LAK on r2SCAN geometries predicts that an In atom (bonded to 6 O; 3.55 Å from the defect) at an O vacancy holding one H (charge +1; as H on metal; the missing O was bonded to 2 In, 1 Ga and 1 Zn; nearest metals In at 2.0 Å, Zn at 2.1 Å, Ga at 2.2 Å, In at 2.8 Å and Zn at 3.2 Å) in InGaZnO4 in the amorphous state (remark: such values missed their lab check, which had only other elements; a learned potential made the glass) has a ¹¹⁵In C_Q of -229 MHz.